{"compound": "orthorhombic LiBO2", "space_group": "Cmc2_1, #36", "method": "r2SCAN+rVV10", "total magnetic moment per atom [Bohr magnetons per atom]": 0.00}
{"compound": "cubic VMgRb2F6", "space_group": "Fm-3m, #225", "method": "r2SCAN+U", "remark": "the magnetic order is undecided", "total magnetic moment per atom [Bohr magnetons per atom]": 0.30}